DFT results

Compound & Space group & Case & Functional & Result \\
\hline
V₃CrSiB₄ & Pmmn & no spin & PBE & theoretical density 5.51 g cm⁻³; cohesive energy Ec 6.21 eV/atom; N(EF) 0.32 per eV per atom \\
HfCuGa & P6̄m2 & - & PBE & theoretical density 10.49 g cm⁻³; energy relative to competing phases -39 meV per atom; cohesive energy Ec 4.58 eV/atom; N(EF) 0.28 per eV per atom \\